Relaxed structures from a DFT study of an Al vacancy near the interface of pseudomorphic Al0.25Ga0.75N on GaN(0001)

They can include metastable forms and reference structures, such as a clean host or a free molecule. Learned potentials proposed many of the starting structures, and made any amorphous part.

A periodic cell (Al19Ga140N160, charge +1, net moment 2 μB), relaxed in r2SCAN:
319
Lattice="12.7344 0 0 0 11.0283 0 0 0 25.7721" pbc="T T T"
N 0 1.842 0.714
N 3.183 1.84 0.669
N 6.365 1.842 0.714
N 9.549 1.839 0.668
N 1.59 4.596 0.714
N 4.776 4.596 0.714
N 7.955 4.596 0.715
N 11.144 4.595 0.715
N 0 7.355 0.669
N 3.183 7.357 0.714
N 6.365 7.355 0.669
N 9.549 7.356 0.715
N 1.594 10.111 0.714
N 4.772 10.111 0.714
N 7.958 10.111 0.713
N 11.141 10.111 0.713
Ga 1.596 0.923 1.342
Ga 4.769 0.924 1.343
Ga 7.962 0.923 1.341
Ga 11.137 0.924 1.34
Ga 3.183 3.672 1.343
Ga 9.549 3.671 1.34
Ga 1.586 6.437 1.341
Ga 4.779 6.437 1.342
Ga 7.952 6.437 1.341
Ga 11.147 6.437 1.34
Ga 0 9.186 1.341
Ga 6.365 9.185 1.341
Ga 0 3.677 1.354
Ga 6.365 3.677 1.354
Ga 3.183 9.191 1.355
Ga 9.549 9.192 1.35
N 1.595 0.913 3.3
N 4.773 0.913 3.3
N 7.96 0.913 3.298
N 11.142 0.914 3.298
N 0.002 3.669 3.307
N 3.184 3.666 3.3
N 6.365 3.668 3.307
N 9.55 3.667 3.298
N 1.592 6.425 3.299
N 4.776 6.425 3.301
N 7.956 6.426 3.299
N 11.146 6.427 3.297
N 0.002 9.18 3.298
N 3.184 9.181 3.308
N 6.367 9.18 3.299
N 9.551 9.183 3.303
Ga 0.002 1.829 3.937
Ga 3.184 1.83 3.941
Ga 6.367 1.83 3.937
Ga 9.551 1.83 3.936
Ga 1.595 4.586 3.939
Ga 4.774 4.586 3.941
Ga 7.958 4.587 3.936
Ga 11.143 4.587 3.934
Ga 0.002 7.342 3.938
Ga 3.184 7.341 3.938
Ga 6.366 7.343 3.94
Ga 9.551 7.343 3.931
Ga 1.592 10.102 3.937
Ga 4.777 10.102 3.936
Ga 7.958 10.101 3.933
Ga 11.144 10.101 3.93
N 0.006 1.822 5.898
N 3.187 1.821 5.9
N 6.367 1.822 5.898
N 9.552 1.822 5.893
N 1.599 4.576 5.9
N 4.773 4.574 5.903
N 7.957 4.577 5.896
N 11.146 4.578 5.893
N 0.006 7.332 5.896
N 3.186 7.331 5.9
N 6.365 7.332 5.898
N 9.552 7.334 5.889
N 1.596 10.095 5.898
N 4.778 10.094 5.895
N 7.96 10.092 5.892
N 11.146 10.092 5.887
Ga 1.598 0.903 6.535
Ga 4.777 0.901 6.53
Ga 7.96 0.902 6.524
Ga 11.145 0.901 6.52
Ga 0.004 3.662 6.531
Ga 3.185 3.653 6.543
Ga 6.365 3.658 6.537
Ga 9.552 3.66 6.524
Ga 1.595 6.41 6.535
Ga 4.776 6.41 6.536
Ga 7.961 6.415 6.525
Ga 11.144 6.416 6.524
Ga 0.002 9.171 6.521
Ga 3.188 9.171 6.526
Ga 6.369 9.171 6.525
Ga 9.554 9.172 6.52
N 1.605 0.897 8.502
N 4.779 0.892 8.494
N 7.959 0.896 8.485
N 11.147 0.895 8.476
N 3.186 3.633 8.514
N 6.361 3.65 8.507
N 0.009 3.659 8.495
N 9.552 3.655 8.482
N 1.598 6.396 8.501
N 4.775 6.394 8.501
N 7.961 6.407 8.483
N 11.145 6.41 8.482
N 0.003 9.161 8.478
N 3.193 9.161 8.488
N 6.37 9.161 8.485
N 9.556 9.166 8.48
Ga 0 1.816 9.11
Ga 6.368 1.806 9.124
Ga 9.556 1.815 9.106
Ga 1.604 4.56 9.147
Ga 4.765 4.56 9.149
Ga 7.961 4.571 9.117
Ga 11.143 4.574 9.116
Ga 0.003 7.324 9.114
Ga 3.188 7.323 9.123
Ga 6.369 7.321 9.114
Ga 9.553 7.327 9.113
Ga 1.593 10.076 9.106
Ga 4.784 10.084 9.116
Ga 7.965 10.083 9.108
Ga 11.149 10.086 9.11
Ga 3.201 1.797 9.152
N 0.001 1.818 11.061
N 6.372 1.799 11.094
N 9.558 1.815 11.059
N 1.625 4.541 11.135
N 4.742 4.539 11.136
N 7.955 4.566 11.079
N 11.143 4.572 11.076
N 0.009 7.314 11.072
N 3.189 7.318 11.086
N 6.364 7.307 11.071
N 9.552 7.321 11.073
N 1.595 10.067 11.055
N 4.793 10.073 11.082
N 7.966 10.078 11.065
N 11.154 10.085 11.07
N 3.224 1.761 11.157
Ga 1.583 0.874 11.691
Ga 7.982 0.885 11.696
Ga 11.145 0.897 11.703
Ga 6.368 3.643 11.705
Ga 9.551 3.648 11.703
Ga 12.729 3.648 11.705
Ga 1.599 6.403 11.718
Ga 4.774 6.397 11.72
Ga 7.961 6.404 11.711
Ga 11.145 6.409 11.71
Ga 6.387 9.145 11.698
Ga 0.006 9.157 11.704
Ga 3.187 9.164 11.687
Ga 9.561 9.162 11.691
Ga 4.826 0.849 11.805
Ga 3.182 3.571 11.79
N 1.355 0.783 13.581
N 3.218 9.214 13.637
N 9.559 9.167 13.639
N 8 0.908 13.655
N 11.073 0.925 13.663
N 6.34 3.615 13.655
N 9.539 3.626 13.666
N 12.721 3.676 13.656
N 1.578 6.441 13.684
N 4.798 6.411 13.685
N 7.918 6.422 13.673
N 11.17 6.434 13.672
N 6.383 9.128 13.656
N 12.729 9.118 13.664
N 3.171 3.514 13.927
Ga 6.338 1.745 14.222
Ga 4.825 10.187 14.203
Al 9.534 1.831 14.271
Ga 12.677 1.848 14.287
Ga 1.521 4.617 14.347
Ga 7.952 4.566 14.288
Ga 11.119 4.591 14.291
Al 6.366 7.339 14.273
Ga 9.546 7.336 14.285
Al 12.725 7.339 14.276
Ga 3.202 7.363 14.294
Ga 1.594 10.065 14.282
Ga 7.975 10.085 14.271
Ga 11.145 10.099 14.275
Ga 4.821 4.582 14.355
N 2.998 2.233 14.55
N 3.153 2.067 15.954
N 6.353 1.897 16.185
N 9.538 1.858 16.163
N 12.711 1.914 16.233
N 7.921 4.594 16.24
N 11.16 4.599 16.245
N 3.184 7.427 16.243
N 6.365 7.389 16.163
N 9.544 7.403 16.239
N 12.725 7.383 16.168
N 1.627 10.131 16.227
N 7.99 10.11 16.226
N 11.107 10.112 16.233
N 4.732 10.161 16.174
N 1.529 4.638 16.277
N 4.827 4.637 16.283
Ga 7.959 0.936 16.831
Ga 11.119 0.938 16.846
Ga 1.566 0.966 16.776
Ga 4.776 0.971 16.779
Al 6.372 3.698 16.845
Ga 7.948 6.458 16.848
Al 3.186 9.236 16.82
Ga 6.364 9.223 16.825
Al 9.548 9.206 16.838
Ga 12.725 9.214 16.845
Ga 9.542 3.687 16.853
Al 12.712 3.709 16.863
Ga 3.178 3.817 16.877
Ga 1.573 6.5 16.866
Ga 4.79 6.497 16.867
Ga 11.14 6.459 16.854
N 1.636 0.984 18.736
N 4.714 0.986 18.732
N 6.364 3.696 18.728
N 12.725 3.705 18.743
N 3.186 9.224 18.709
N 9.545 9.213 18.727
N 7.978 0.963 18.784
N 11.104 0.962 18.797
N 3.177 3.676 18.798
N 9.544 3.661 18.803
N 1.556 6.489 18.811
N 4.804 6.486 18.811
N 7.918 6.477 18.8
N 11.172 6.478 18.805
N 0 9.184 18.796
N 6.354 9.187 18.78
Al 3.174 1.875 19.396
Ga 6.356 1.869 19.397
Al 9.542 1.861 19.406
Ga 12.731 1.87 19.397
Ga 1.571 4.628 19.421
Ga 4.787 4.624 19.416
Ga 7.949 4.616 19.414
Ga 11.137 4.618 19.42
Ga 3.181 7.397 19.415
Al 6.364 7.386 19.409
Ga 9.545 7.383 19.412
Al 12.728 7.384 19.415
Ga 1.6 10.143 19.385
Ga 4.761 10.145 19.389
Ga 7.959 10.13 19.402
Ga 11.13 10.129 19.41
N 3.179 1.86 21.278
N 6.357 1.893 21.35
N 9.544 1.856 21.291
N 6.364 7.377 21.293
N 12.73 7.375 21.298
N 1.623 10.118 21.343
N 4.738 10.12 21.344
N 0 1.893 21.352
N 1.555 4.598 21.367
N 4.805 4.598 21.364
N 7.92 4.595 21.365
N 11.17 4.595 21.37
N 3.18 7.417 21.365
N 9.546 7.409 21.365
N 7.987 10.11 21.356
N 11.105 10.109 21.362
Ga 1.596 0.943 21.971
Ga 4.762 0.944 21.972
Ga 7.959 0.94 21.969
Ga 11.132 0.941 21.969
Ga 3.18 3.689 21.974
Al 6.362 3.693 21.972
Ga 9.545 3.685 21.976
Al 12.73 3.693 21.973
Ga 1.582 6.461 21.977
Ga 4.779 6.461 21.974
Ga 7.947 6.457 21.975
Ga 11.145 6.457 21.978
Ga -0.001 9.206 21.969
Al 3.18 9.217 21.966
Ga 6.361 9.207 21.969
Al 9.546 9.208 21.973
N 1.625 0.952 23.923
N 4.737 0.951 23.923
N 7.989 0.951 23.923
N 11.106 0.951 23.924
N 3.181 3.646 23.925
N 9.547 3.646 23.928
N 6.363 3.686 23.862
N 12.732 3.686 23.863
N 1.556 6.465 23.929
N 4.807 6.465 23.927
N 7.92 6.464 23.928
N 11.175 6.465 23.93
N 0 9.163 23.924
N 3.181 9.205 23.858
N 6.362 9.163 23.923
N 9.547 9.202 23.863
Al 3.181 1.849 24.544
Al 9.548 1.847 24.541
Ga 6.364 1.853 24.535
Ga 12.732 1.853 24.534
Ga 1.585 4.603 24.535
Ga 4.777 4.604 24.534
Ga 7.951 4.603 24.535
Ga 11.144 4.603 24.535
Ga 3.182 7.37 24.534
Al 6.364 7.364 24.542
Ga 9.548 7.367 24.535
Al 12.733 7.364 24.543
Ga 1.594 10.119 24.534
Ga 4.768 10.119 24.535
Ga 7.959 10.118 24.533
Ga 11.137 10.118 24.532

A periodic cell (Al19Ga140N160, charge -3), relaxed in r2SCAN:
319
Lattice="12.7344 0 0 0 11.0283 0 0 0 25.7721" pbc="T T T"
N -0.001 1.839 0.702
N 3.182 1.838 0.653
N 6.365 1.839 0.702
N 9.549 1.838 0.664
N 1.589 4.593 0.702
N 4.775 4.593 0.701
N 7.956 4.595 0.709
N 11.142 4.595 0.709
N 3.182 7.354 0.707
N 6.366 7.352 0.663
N 9.549 7.354 0.709
N 12.732 7.352 0.663
N 1.592 10.109 0.701
N 4.773 10.109 0.701
N 7.96 10.108 0.708
N 11.139 10.108 0.709
Ga 1.596 0.922 1.327
Ga 4.768 0.922 1.327
Ga 7.961 0.922 1.331
Ga 11.137 0.922 1.331
Ga 0 3.675 1.34
Ga 3.182 3.669 1.326
Ga 6.364 3.675 1.34
Ga 9.549 3.67 1.333
Ga 1.585 6.434 1.329
Ga 4.779 6.434 1.329
Ga 7.952 6.436 1.334
Ga 11.146 6.436 1.334
Ga 0 9.185 1.331
Ga 3.182 9.192 1.339
Ga 6.364 9.185 1.331
Ga 9.549 9.19 1.346
N 1.592 0.92 3.281
N 4.772 0.92 3.281
N 7.959 0.92 3.285
N 11.139 0.92 3.285
N 3.182 3.673 3.28
N 6.366 3.676 3.29
N 9.549 3.674 3.286
N 12.733 3.676 3.29
N 1.588 6.434 3.283
N 4.776 6.434 3.283
N 7.956 6.435 3.287
N 11.142 6.435 3.287
N 3.182 9.191 3.289
N 6.366 9.188 3.284
N 9.549 9.19 3.295
N 12.733 9.188 3.284
Ga -0.001 1.837 3.929
Ga 3.182 1.838 3.931
Ga 6.365 1.837 3.929
Ga 9.549 1.838 3.935
Ga 1.592 4.595 3.929
Ga 4.772 4.595 3.929
Ga 7.958 4.595 3.931
Ga 11.141 4.595 3.931
Ga -0.001 7.352 3.935
Ga 3.182 7.351 3.928
Ga 6.365 7.352 3.935
Ga 9.549 7.351 3.935
Ga 1.59 10.11 3.929
Ga 4.774 10.11 3.929
Ga 7.956 10.11 3.932
Ga 11.142 10.11 3.932
N 3.182 1.838 5.874
N 6.366 1.837 5.875
N 9.549 1.838 5.88
N 12.733 1.837 5.875
N 1.591 4.595 5.874
N 4.773 4.595 5.874
N 7.959 4.596 5.878
N 11.14 4.596 5.878
N 3.182 7.35 5.873
N 6.366 7.352 5.88
N 9.549 7.353 5.883
N 12.732 7.352 5.88
N 1.59 10.109 5.875
N 4.775 10.109 5.875
N 7.958 10.109 5.879
N 11.141 10.109 5.879
Ga 1.592 0.919 6.532
Ga 4.772 0.919 6.532
Ga 7.956 0.919 6.532
Ga 11.142 0.919 6.532
Ga -0.001 3.676 6.528
Ga 3.182 3.674 6.531
Ga 6.365 3.676 6.528
Ga 9.549 3.676 6.533
Ga 1.592 6.433 6.531
Ga 4.772 6.433 6.531
Ga 7.957 6.433 6.534
Ga 11.142 6.433 6.534
Ga -0.001 9.191 6.532
Ga 3.182 9.188 6.529
Ga 6.365 9.191 6.532
Ga 9.549 9.192 6.537
N 1.591 0.918 8.466
N 4.773 0.918 8.466
N 7.958 0.918 8.47
N 11.14 0.918 8.47
N 3.182 3.675 8.466
N 6.368 3.677 8.465
N 9.549 3.676 8.474
N 12.73 3.677 8.465
N 1.591 6.434 8.469
N 4.773 6.434 8.469
N 7.958 6.433 8.476
N 11.14 6.433 8.476
N 3.182 9.185 8.465
N 6.368 9.19 8.471
N 9.549 9.192 8.481
N 12.73 9.19 8.471
Ga 0.002 1.838 9.131
Ga 3.182 1.838 9.148
Ga 6.362 1.838 9.132
Ga 9.549 1.836 9.133
Ga 1.592 4.593 9.131
Ga 4.772 4.593 9.131
Ga 7.955 4.593 9.133
Ga 11.143 4.593 9.133
Ga 3.182 7.35 9.137
Ga 0.003 7.353 9.133
Ga 6.362 7.353 9.133
Ga 9.549 7.352 9.134
Ga 1.593 10.11 9.132
Ga 4.771 10.11 9.132
Ga 7.953 10.113 9.137
Ga 11.146 10.113 9.137
N 3.182 1.837 11.066
N 6.37 1.844 11.054
N 9.549 1.838 11.068
N 12.728 1.844 11.054
N 1.581 4.596 11.054
N 4.783 4.596 11.054
N 7.963 4.599 11.074
N 11.135 4.599 11.074
N 3.182 7.338 11.076
N 6.367 7.353 11.068
N 9.549 7.354 11.078
N 12.732 7.353 11.068
N 1.593 10.098 11.055
N 4.771 10.098 11.055
N 7.952 10.115 11.078
N 11.146 10.115 11.078
Ga 7.945 0.93 11.741
Ga 11.154 0.93 11.741
Ga 0.008 3.671 11.715
Ga 6.356 3.67 11.715
Ga 9.549 3.672 11.726
Ga 1.59 6.418 11.741
Ga 4.774 6.418 11.741
Ga 7.952 6.436 11.727
Ga 11.147 6.436 11.727
Ga 0.013 9.196 11.742
Ga 3.182 9.19 11.718
Ga 6.352 9.196 11.742
Ga 9.549 9.2 11.72
Ga 1.604 0.923 11.783
Ga 4.76 0.923 11.783
Ga 3.182 3.661 11.782
N 1.426 0.818 13.618
N 4.938 0.818 13.619
N 3.182 3.869 13.618
N 8.022 0.948 13.684
N 11.076 0.948 13.684
N 9.549 3.644 13.681
N 6.375 3.681 13.654
N 12.723 3.681 13.654
N 7.939 6.441 13.682
N 11.16 6.441 13.682
N 1.529 6.482 13.684
N 4.835 6.482 13.684
N 6.397 9.121 13.684
N 12.701 9.122 13.684
N 3.182 9.176 13.655
N 9.549 9.192 13.66
Ga 0.034 1.825 14.284
Ga 6.33 1.825 14.284
Al 9.549 1.841 14.286
Ga 1.616 4.579 14.284
Ga 4.748 4.579 14.284
Ga 7.95 4.585 14.293
Ga 11.148 4.585 14.293
Ga 3.182 7.343 14.28
Al 6.379 7.351 14.285
Ga 9.549 7.357 14.291
Al 12.72 7.352 14.285
Ga 1.594 10.133 14.282
Ga 4.771 10.133 14.282
Ga 7.947 10.126 14.282
Ga 11.151 10.126 14.282
N 9.549 1.843 16.187
N 6.377 7.35 16.186
N 12.722 7.35 16.186
N 6.38 1.878 16.259
N 12.719 1.878 16.259
N 1.547 4.589 16.258
N 4.817 4.589 16.258
N 7.929 4.576 16.26
N 11.169 4.577 16.26
N 3.182 7.385 16.255
N 9.549 7.389 16.257
N 1.615 10.073 16.257
N 4.749 10.073 16.257
N 7.991 10.095 16.254
N 11.107 10.095 16.254
N 3.182 1.838 16.557
Ga 1.605 0.924 16.815
Ga 4.76 0.924 16.815
Ga 7.958 0.928 16.842
Ga 11.141 0.928 16.842
Al 0.008 3.671 16.842
Ga 3.182 3.661 16.815
Al 6.356 3.671 16.842
Ga 9.549 3.668 16.849
Ga 1.584 6.433 16.839
Ga 4.78 6.433 16.84
Ga 7.952 6.433 16.848
Ga 11.147 6.433 16.848
Ga 0.001 9.186 16.84
Al 3.182 9.194 16.837
Ga 6.363 9.186 16.84
Al 9.549 9.196 16.839
N 3.182 9.189 18.747
N 9.549 9.188 18.743
N 1.573 0.909 18.842
N 4.791 0.908 18.842
N 8 0.937 18.817
N 11.098 0.937 18.817
N 9.549 3.638 18.82
N 3.182 3.696 18.842
N 6.368 3.677 18.75
N 12.73 3.677 18.75
N 7.929 6.449 18.819
N 11.17 6.449 18.819
N 1.551 6.463 18.816
N 4.814 6.464 18.816
N 6.377 9.145 18.816
N 12.722 9.145 18.816
Al 3.182 1.838 19.255
Ga 6.369 1.838 19.405
Al 9.549 1.836 19.406
Ga 12.73 1.838 19.406
Ga 1.588 4.601 19.404
Ga 4.776 4.601 19.404
Ga 7.949 4.588 19.404
Ga 11.149 4.588 19.404
Ga 3.182 7.36 19.397
Al 6.369 7.353 19.404
Ga 9.549 7.359 19.403
Al 12.73 7.353 19.404
Ga 1.588 10.103 19.403
Ga 4.776 10.103 19.403
Ga 7.962 10.108 19.399
Ga 11.136 10.108 19.399
N 3.182 1.838 21.242
N 9.549 1.838 21.306
N 6.369 7.352 21.305
N 12.73 7.352 21.305
N 6.374 1.88 21.382
N 12.724 1.88 21.382
N 1.548 4.58 21.381
N 4.816 4.581 21.381
N 7.928 4.577 21.376
N 11.171 4.578 21.376
N 3.182 7.387 21.373
N 9.549 7.392 21.375
N 1.622 10.08 21.38
N 4.742 10.079 21.38
N 7.992 10.091 21.374
N 11.107 10.09 21.374
Ga 1.609 0.929 21.927
Ga 4.755 0.929 21.927
Ga 3.182 3.655 21.927
Ga 7.962 0.923 21.965
Ga 11.136 0.923 21.965
Al 6.367 3.677 21.968
Ga 9.549 3.668 21.965
Al 12.731 3.677 21.968
Ga 1.584 6.436 21.962
Ga 4.78 6.436 21.962
Ga 7.952 6.437 21.964
Ga 11.147 6.437 21.964
Al 3.182 9.186 21.965
Ga 6.365 9.184 21.963
Al 9.549 9.192 21.966
Ga 12.733 9.184 21.963
N 1.627 0.94 23.912
N 4.737 0.94 23.912
N 7.994 0.938 23.931
N 11.104 0.938 23.931
N 3.182 3.633 23.912
N 9.549 3.635 23.931
N 6.368 3.677 23.868
N 12.73 3.677 23.868
N 1.555 6.455 23.93
N 4.809 6.455 23.93
N 7.923 6.453 23.93
N 11.175 6.453 23.93
N 6.368 9.149 23.93
N 12.73 9.149 23.93
N 3.182 9.188 23.866
N 9.549 9.19 23.866
Ga 0.003 1.84 24.514
Al 3.182 1.838 24.519
Ga 6.361 1.84 24.514
Al 9.549 1.837 24.535
Ga 1.591 4.59 24.513
Ga 4.773 4.591 24.513
Ga 7.954 4.593 24.525
Ga 11.145 4.593 24.525
Al -0.001 7.352 24.534
Ga 3.182 7.356 24.523
Al 6.365 7.352 24.534
Ga 9.549 7.356 24.525
Ga 1.594 10.112 24.513
Ga 4.77 10.112 24.513
Ga 7.961 10.107 24.524
Ga 11.137 10.107 24.524

A periodic cell (Al19Ga140N160, charge -2, net moment 1 μB), relaxed in r2SCAN:
319
Lattice="12.7344 0 0 0 11.0283 0 0 0 25.7721" pbc="T T T"
N -0.001 1.839 0.706
N 3.182 1.838 0.659
N 6.366 1.839 0.707
N 9.55 1.838 0.666
N 1.589 4.593 0.706
N 4.775 4.594 0.707
N 7.956 4.594 0.711
N 11.143 4.594 0.71
N 3.182 7.354 0.71
N 6.367 7.352 0.666
N 9.55 7.354 0.711
N 12.732 7.352 0.664
N 1.592 10.108 0.706
N 4.773 10.108 0.707
N 7.96 10.108 0.711
N 11.139 10.108 0.71
Ga 1.596 0.922 1.33
Ga 4.768 0.922 1.331
Ga 7.962 0.922 1.334
Ga 11.137 0.922 1.333
Ga -0.001 3.675 1.343
Ga 3.182 3.669 1.33
Ga 6.365 3.675 1.344
Ga 9.55 3.67 1.335
Ga 1.585 6.435 1.331
Ga 4.779 6.435 1.332
Ga 7.953 6.436 1.335
Ga 11.146 6.436 1.335
Ga -0.001 9.184 1.333
Ga 3.182 9.191 1.343
Ga 6.365 9.185 1.334
Ga 9.549 9.19 1.347
N 1.591 0.92 3.285
N 4.771 0.92 3.286
N 7.959 0.92 3.288
N 11.138 0.92 3.287
N 3.182 3.674 3.285
N 6.365 3.676 3.295
N 9.549 3.674 3.289
N 12.732 3.676 3.293
N 1.587 6.434 3.286
N 4.776 6.434 3.287
N 7.956 6.435 3.29
N 11.142 6.435 3.289
N 3.182 9.191 3.293
N 6.365 9.188 3.288
N 9.548 9.19 3.297
N 12.732 9.188 3.287
Ga 3.181 1.838 3.931
Ga 6.364 1.837 3.93
Ga 9.549 1.838 3.934
Ga 12.733 1.837 3.929
Ga 1.591 4.596 3.928
Ga 4.772 4.596 3.929
Ga 7.958 4.596 3.931
Ga 11.14 4.596 3.93
Ga 3.181 7.351 3.927
Ga 6.365 7.352 3.935
Ga 9.549 7.352 3.934
Ga 12.732 7.352 3.934
Ga 1.589 10.11 3.929
Ga 4.774 10.11 3.93
Ga 7.956 10.11 3.932
Ga 11.142 10.11 3.931
N 3.181 1.838 5.878
N 6.364 1.837 5.88
N 9.548 1.839 5.882
N 12.731 1.837 5.877
N 1.59 4.596 5.876
N 4.773 4.596 5.878
N 7.958 4.597 5.88
N 11.138 4.597 5.879
N 3.181 7.351 5.875
N 6.365 7.353 5.883
N 9.548 7.353 5.884
N 12.731 7.352 5.881
N 1.588 10.109 5.878
N 4.774 10.11 5.879
N 7.957 10.11 5.882
N 11.139 10.11 5.88
Ga 1.589 0.919 6.527
Ga 4.771 0.92 6.528
Ga 7.956 0.92 6.528
Ga 11.14 0.919 6.528
Ga 3.18 3.676 6.526
Ga 6.365 3.677 6.524
Ga 9.549 3.677 6.529
Ga 12.731 3.677 6.524
Ga 1.59 6.434 6.527
Ga 4.771 6.434 6.527
Ga 7.957 6.434 6.531
Ga 11.14 6.433 6.53
Ga 3.18 9.188 6.525
Ga 6.364 9.191 6.529
Ga 9.549 9.192 6.532
Ga 12.731 9.191 6.528
N 1.587 0.919 8.467
N 4.77 0.92 8.472
N 7.956 0.919 8.474
N 11.137 0.918 8.471
N 3.18 3.678 8.466
N 6.367 3.678 8.468
N 9.548 3.677 8.475
N 12.728 3.678 8.465
N 1.589 6.436 8.469
N 4.772 6.436 8.469
N 7.956 6.435 8.477
N 11.139 6.434 8.476
N 3.181 9.186 8.468
N 6.366 9.191 8.474
N 9.547 9.192 8.481
N 12.728 9.19 8.47
Ga 3.174 1.842 9.13
Ga 6.363 1.841 9.119
Ga 9.549 1.838 9.126
Ga 12.731 1.839 9.123
Ga 1.588 4.596 9.123
Ga 4.771 4.596 9.123
Ga 7.956 4.596 9.127
Ga 11.142 4.595 9.127
Ga 3.179 7.349 9.13
Ga 0 7.353 9.127
Ga 6.361 7.353 9.126
Ga 9.549 7.353 9.128
Ga 1.588 10.109 9.124
Ga 4.769 10.108 9.12
Ga 7.953 10.112 9.129
Ga 11.144 10.113 9.131
N 3.171 1.843 11.063
N 6.364 1.842 11.059
N 9.546 1.84 11.068
N 12.724 1.844 11.051
N 1.58 4.597 11.051
N 4.783 4.6 11.05
N 7.961 4.6 11.074
N 11.134 4.599 11.073
N 3.181 7.342 11.074
N 6.364 7.356 11.068
N 9.548 7.355 11.076
N 12.73 7.352 11.066
N 1.589 10.097 11.051
N 4.77 10.106 11.06
N 7.951 10.116 11.077
N 11.144 10.115 11.076
Ga 4.745 0.933 11.696
Ga 7.951 0.929 11.724
Ga 11.15 0.929 11.734
Ga 0.005 3.672 11.711
Ga 6.356 3.68 11.709
Ga 9.549 3.675 11.722
Ga 1.586 6.42 11.734
Ga 4.772 6.423 11.734
Ga 7.952 6.439 11.72
Ga 11.145 6.435 11.723
Ga 0.006 9.192 11.734
Ga 3.173 9.188 11.71
Ga 6.355 9.194 11.725
Ga 9.55 9.198 11.713
Ga 1.587 0.917 11.765
Ga 3.179 3.678 11.766
N 1.438 0.814 13.609
N 4.986 0.795 13.589
N 12.727 3.676 13.65
N 3.197 3.851 13.61
N 7.993 0.948 13.679
N 11.073 0.945 13.679
N 9.544 3.646 13.679
N 6.373 3.692 13.652
N 11.158 6.44 13.678
N 1.532 6.471 13.68
N 4.831 6.49 13.68
N 7.932 6.456 13.677
N 12.698 9.118 13.68
N 3.172 9.177 13.652
N 6.378 9.153 13.679
N 9.542 9.194 13.656
Ga 0.037 1.825 14.285
Al 9.548 1.845 14.286
Ga 6.375 1.877 14.32
Ga 1.621 4.566 14.284
Ga 4.749 4.595 14.288
Ga 7.956 4.602 14.294
Ga 11.151 4.584 14.292
Ga 3.173 7.336 14.283
Al 12.719 7.344 14.285
Al 6.373 7.359 14.286
Ga 9.552 7.357 14.292
Ga 1.577 10.124 14.287
Ga 4.748 10.074 14.317
Ga 7.954 10.122 14.292
Ga 11.148 10.122 14.283
N 9.549 1.841 16.182
N 12.725 7.347 16.184
N 6.375 7.355 16.183
N 6.379 1.879 16.264
N 12.727 1.874 16.254
N 1.555 4.58 16.254
N 4.818 4.589 16.256
N 7.93 4.579 16.256
N 11.172 4.574 16.256
N 3.182 7.385 16.252
N 9.55 7.389 16.254
N 1.616 10.073 16.255
N 4.747 10.076 16.263
N 7.99 10.095 16.254
N 11.108 10.093 16.25
N 3.2 1.827 16.407
Ga 1.626 0.93 16.809
Ga 4.753 0.929 16.845
Ga 11.146 0.927 16.843
Ga 3.188 3.638 16.81
Al 0.01 3.668 16.841
Ga 1.585 6.425 16.841
Ga 4.779 6.433 16.845
Ga 0.001 9.184 16.844
Al 3.175 9.189 16.847
Al 9.552 9.194 16.844
Ga 7.965 0.927 16.855
Al 6.359 3.68 16.852
Ga 9.552 3.669 16.851
Ga 7.953 6.437 16.852
Ga 11.149 6.432 16.85
Ga 6.366 9.184 16.854
N 12.733 3.675 18.745
N 3.184 9.188 18.748
N 9.55 9.188 18.743
N 1.598 0.919 18.829
N 4.778 0.916 18.845
N 7.999 0.937 18.818
N 11.104 0.937 18.813
N 9.55 3.637 18.816
N 3.185 3.669 18.83
N 6.37 3.676 18.751
N 7.928 6.45 18.816
N 11.172 6.449 18.816
N 1.555 6.457 18.813
N 4.812 6.459 18.815
N 6.374 9.147 18.818
N 12.726 9.146 18.814
Al 3.184 1.837 19.331
Ga 0.003 1.838 19.403
Ga 6.37 1.84 19.415
Al 9.553 1.836 19.409
Ga 1.592 4.593 19.402
Ga 4.774 4.595 19.406
Ga 7.953 4.589 19.41
Ga 11.152 4.588 19.407
Al -0.001 7.351 19.405
Ga 3.182 7.357 19.403
Al 6.368 7.351 19.409
Ga 9.551 7.358 19.408
Ga 1.591 10.107 19.404
Ga 4.774 10.102 19.413
Ga 7.965 10.107 19.408
Ga 11.138 10.107 19.404
N 3.184 1.837 21.271
N 9.551 1.838 21.305
N 6.369 7.351 21.305
N 12.732 7.351 21.303
N 6.374 1.879 21.383
N 12.729 1.878 21.377
N 1.553 4.577 21.376
N 4.814 4.579 21.378
N 7.928 4.577 21.376
N 11.173 4.576 21.374
N 3.183 7.387 21.374
N 9.55 7.391 21.374
N 1.624 10.082 21.377
N 4.743 10.081 21.382
N 7.993 10.09 21.375
N 11.108 10.09 21.373
Ga 1.604 0.925 21.946
Ga 4.762 0.925 21.948
Ga 3.183 3.661 21.946
Ga 7.966 0.923 21.97
Ga 11.138 0.922 21.967
Al -0.001 3.675 21.968
Al 6.368 3.677 21.972
Ga 9.551 3.668 21.968
Ga 1.585 6.434 21.965
Ga 4.781 6.435 21.967
Ga 7.953 6.436 21.969
Ga 11.149 6.436 21.967
Ga 0 9.182 21.966
Al 3.182 9.186 21.97
Ga 6.367 9.182 21.97
Al 9.551 9.191 21.97
N 1.627 0.939 23.92
N 4.739 0.939 23.921
N 7.995 0.938 23.933
N 11.106 0.938 23.931
N 3.183 3.634 23.92
N 9.55 3.635 23.932
N 6.368 3.677 23.869
N 12.732 3.676 23.867
N 1.555 6.454 23.93
N 4.81 6.454 23.931
N 7.924 6.453 23.932
N 11.176 6.453 23.93
N 6.368 9.149 23.933
N 12.732 9.149 23.93
N 3.182 9.188 23.868
N 9.55 9.189 23.867
Ga 0.002 1.84 24.52
Al 3.183 1.838 24.527
Ga 6.364 1.84 24.522
Al 9.551 1.837 24.538
Ga 1.59 4.591 24.52
Ga 4.776 4.591 24.521
Ga 7.955 4.592 24.528
Ga 11.146 4.592 24.527
Al -0.001 7.352 24.536
Ga 3.182 7.356 24.526
Al 6.366 7.352 24.538
Ga 9.55 7.356 24.528
Ga 1.594 10.109 24.52
Ga 4.771 10.109 24.521
Ga 7.962 10.106 24.528
Ga 11.138 10.107 24.527
